{"compound": "tetragonal Fe-Pt-Pd-Cu compound FePtPdCu", "space_group": "I-4m2", "system": "neutral Cu-on-Fe antisite, 32 atoms per supercell", "method": "r2SCAN+rVV10", "average DOS within approximately ±0.4 eV of the Fermi level [states/eV per atom]": 0.420, "spin polarisation of the electronic states near the Fermi level [%]": -39.32, "total spin moment ms of the cell [μB]": 28.65, "maximum atom-resolved spin moment [μB]": 3.486}